DFT results

ordered Ba₀.₂₅Sr₀.₇₅InP [I4mm, no. 107] was studied in HISS, where its V/N equals 30 Å³ per atom.